Task: estimate the rev-vdW-DF2//r2SCAN+rVV10 result for the reaction O-Sn(NMe2)3* + H → O-Sn(NMe2)2* + HNMe2 (ligand's removal by a hydrogen atom; following O-H* + Sn(NMe2)4 → O-Sn(NMe2)3* + HNMe2; the grafted Sn is bonded to one O of the surface) on hydroxylated α-cristobalite SiO₂(101) with 4.9 single silanols per nm² (surface supercell of 1.63 nm²) (remark: not checked against measurements; a barrierless path may exist; a lower path may exist; the surface has already gained unpaired spins).
Answer: Ea (relative to the adsorbed state) 0.73 eV and maximum uphill energy along the full pathway through desorption, from any state to any later one 0.83 eV

Q: What does optB88-vdW//r2SCAN+rVV10 give for the reaction C3H9OSi* + H* → C3H10OSi at a full inhibitor layer of (dimethylamino)trimethylsilane (bound by SiMe3(NMe2) + H* → SiC3H9* + C2H7N; 2.8 per nm²) on Cu₂O(100) model of the Cu native oxide, with 5.6 bridging OH sites per nm² (supercell area of 1.43 nm²) (remark: r2SCAN+rVV10 missed its lab check on layers' densities and losses; a lower path may exist; an unconfirmed saddle)?
A: The ΔE‡ is 1.92 eV.

Q: What does r2SCAN+rVV10 give for the reaction Si2H6(g) → SiH3* + SiH3* (dissociative adsorption) at the two atoms of one dimer (bare Si and bare Si) on otherwise H-covered Si0.25Ge0.75(001)-2×1 (2.51 nm² cell) (remark: this method missed its lab check on barriers; one random arrangement of the alloy)?
A: The Ea (relative to the adsorbed state) is 0.53 eV, the transition-state energy relative to the separated reactants is 0.09 eV, the activation energy of the reverse reaction is 2.72 eV and the effective energy barrier (largest climb from any state to any later state on the path) is 0.53 eV.

Task: estimate the r2SCAN+rVV10 result for the etch step (*Si)SiF3 + HF(g) + H2O(g) → *SiH + H2O(g) + SiF4(g) (HF breaking the last Si-Si back bond, with H2O as the proton's relay; once the site has reacted with 2 HF) on Si0.5Ge0.5(100)-(2×1), with one H on each dimer atom (at a site where one Si atom starts bonded to F at 1.58, F at 1.59, F at 1.59, Si at 2.33 Å, 1.22 nm² cell) (remark: this method missed its lab check on barriers; one random arrangement of the alloy).
Answer: activation energy Ea, referenced to the adsorbed state 1.17 eV, transition-state energy relative to the separated reactants 0.37 eV and reverse barrier from the adsorbed products 2.47 eV

Task: estimate the optB88-vdW//r2SCAN+rVV10 result for the reaction Mo(NMe2)4 → Mo(NMe2)3* + NMe2* (Mo(NMe2)4 = tetrakis(dimethylamido)molybdenum) at a full inhibitor layer of butanethiol (bound by BuSH → C4H9S* + ½ H2; 5.9 per nm²), less one molecule per cell, on clean Mo(110) (supercell area of 1.54 nm²) (remark: not checked against measurements; from a constrained structure, not a true saddle; its electronic state is in doubt).
Answer: activation energy Ea referenced to the adsorbed state 6.13 eV

Task: estimate the optB88-vdW//r2SCAN+rVV10 result for the reaction N-H* + RuO4 → N-RuO3(OH)* on amorphous Si2N2O with 1.7 NH2, 3.4 OH and 3.4 NH per nm² (1.18 nm² cell) (remark: r2SCAN+rVV10 missed its lab check on barriers; an electron probably moves on adsorption; its edge-sharing tetrahedra may be unusually reactive; one patch of a glass that a learned potential made; the slab has a lower form).
Answer: activation energy Ea referenced to the adsorbed state 1.30 eV

Task: estimate the PBE0-D3(BJ) on r2SCAN+rVV10 geometries result for the reaction Ta-O + NH3 → Ta-NH2 + H-O of one molecule with one Ta-O bond in amorphous Ta2O5 (at one 2.04 Å bond picked for a low transition state, with the attacked Ta bonded to 6 O, and the leaving O to 2 Ta at an angle of 159° to the bond) (remark: barely checked against measurements; a learned potential made the glass; other bonds change too; probably about 0.2 eV too low, to judge by coupled cluster on molecules; the search is unsure in glasses with a metal; the attacked bond doesn't fully break; a higher saddle may lie on the way).
Answer: activation energy relative to the molecule's lowest-energy state next to the bond 0.82 eV

Q: What does r2SCAN+rVV10 give for the etch step *NbBr3 + *Br → NbBr4(g) (the Nb is an adatom, and takes Br from the terrace) on Nb(110) with 3.3×10¹⁴ Br/cm² on its terrace (cell area 1.23 nm²) (remark: not checked against measurements; a higher saddle may lie on the way; other bonds change too)?
A: The E_act is 0.65 eV and the reverse barrier from the adsorbed products is 0.26 eV.

Q: What does optB88-vdW//r2SCAN+rVV10 give for the reaction SiMe3Cl → SiMe3* + Cl* (SiMe3Cl = chlorotrimethylsilane) on amorphous HfO₂ with 6.7×10¹⁴ OH/cm² (supercell area of 1.19 nm²) (remark: r2SCAN+rVV10 missed its lab check on barriers; a lower path may exist; one patch of a glass that a learned potential made)?
A: The activation energy Ea referenced to the adsorbed state is 1.03 eV and the transition-state energy relative to the separated reactants is 0.09 eV.

Task: estimate the HSE06-D3(BJ)//r2SCAN+rVV10 with a ωB97M-V cluster correction result for the reaction AsH2C(CH3)3(g) → AsHC(CH3)3* + H* (dissociative adsorption) at the two atoms of one dimer (bare Si and bare Si) on otherwise H-covered Si(001)-2×1 (2.36 nm² cell) (remark: r2SCAN+rVV10 missed its lab check on barriers).
Answer: Ea (relative to the adsorbed state) 0.71 eV, transition-state energy relative to the separated reactants -0.64 eV and activation energy of the reverse reaction 2.20 eV

Task: estimate the rev-vdW-DF2 on r2SCAN+rVV10 geometries result for the reaction Al-O + H2O → Al-OH + H-O of one molecule with one Al-O bond in amorphous phase of Al₃O₃N (for the bond with the lowest-energy transition state found) (remark: barely checked against measurements; a learned potential made the glass; probably about 0.2 eV too low, to judge by coupled cluster on molecules; the search is unsure in glasses with a metal; the molecule may have easier ways to react; a higher saddle may lie on the way; includes the molecule's move from another atom, where it may react more easily).
Answer: activation energy relative to the molecule's lowest-energy state next to the bond 0.19 eV

Task: estimate the ωB97M-V//r2SCAN+rVV10 result for the ligand transfer F* + Si(CH3)4 → CH3* + SiF(CH3)3, which hands CH3 to a top Mg atom (originally bonded to 5 F) on (110) facet of MgF₂ (cell area 1.58 nm²) (remark: r2SCAN+rVV10 missed its lab check on barriers).
Answer: activation energy Ea, referenced to the adsorbed state 2.53 eV, transition-state energy relative to the separated reactants 1.62 eV, reverse barrier from the adsorbed products 0.73 eV and effective activation energy Ea,eff (largest uphill climb from any state to a later one, desorption included) 2.53 eV

Q: What does RPBE//r2SCAN+rVV10 give for the reaction O-GaCl2* + H2O → O-GaCl(OH)* + HCl (co-reactant's ligand exchange; following O-H* + GaCl3 → O-GaCl2* + HCl; the grafted Ga is bonded to one O and one OH of the surface) on amorphous InGaZnO₄ with 6.9 × 10¹⁴ OH groups/cm² (simulation cell of area 1.16 nm²) (remark: r2SCAN+rVV10 missed its lab check on barriers; one patch of a glass that a learned potential made; the barrier may be largely the molecule's release from another site)?
A: The forward barrier from the adsorbed state is 0.95 eV, the transition-state energy relative to the separated reactants is 0.73 eV, the reverse barrier from the adsorbed products is 0.06 eV and the maximum rise in energy from any state to a later one on the full reaction and desorption profile is 0.95 eV.

Task: estimate the HSE06-D3(BJ)//r2SCAN+rVV10 result for the etch step (*Ge)3GeH + H2O(g) + H2O(g) → (*Ge)3Ge(OH) + H2(g) + H2O(g) (H2O replacing H, with a second H2O as the proton's relay) on Ge(111), with one H on each top Ge atom (1.25 nm² cell) (remark: r2SCAN+rVV10 missed its lab check on barriers).
Answer: forward barrier from the adsorbed state 1.72 eV, transition-state energy relative to the separated reactants 1.24 eV, reverse barrier from the adsorbed products 1.54 eV and largest forward energy span between any two states of the reaction profile, including desorption 1.72 eV

Task: estimate the RPBE//r2SCAN+rVV10 result for the reaction Ru(cymene)(chd) → C16H21Ru* + H* (by C-H scission; Ru(cymene)(chd) = (1,3-cyclohexadiene)(p-cymene)ruthenium) on clean Ru(0001) (supercell area of 1.01 nm²) (remark: r2SCAN+rVV10 missed its lab check on barriers; a higher saddle may lie on the way; crowded by its periodic images; the adsorbed molecule has a nearly broken bond).
Answer: activation energy Ea referenced to the adsorbed state 0.73 eV

Q: What does ωB97M-V//r2SCAN+rVV10 give for the reaction H2O(g) → OH* + H* (dissociative adsorption; OH goes to the Si atom and H to the C atom) at an atom of a step's edge and a top atom bonded to it (bare Si and bare C) on H-covered 4H-SiC(0001̄) with bilayer steps, apart from the reacting sites (surface supercell of 2.62 nm²) (remark: r2SCAN+rVV10 missed its lab check on barriers)?
A: The Ea (relative to the adsorbed state) is 0.20 eV, the transition-state energy relative to the separated reactants is -0.83 eV and the activation energy of the reverse reaction is 3.13 eV.